Simulation summary

formula  space group  method  plasma frequency ω_p of the free electrons [eV]
GaSi2N2  P-3m1, trigonal  r²SCAN+rVV10, from the optical spectrum  5.68